{"formula": "TaN-terminated TaN (0001) (ε-TaN type)/Mo (110) interface", "xc": "r2SCAN+rVV10", "interface separation energy [J m⁻²]": 3.88, "work of adhesion (capped at twice the metal surface energy) [J m⁻²]": 3.88, "contact angle [°]": 81.3, "interfacial distance [Å]": 1.91}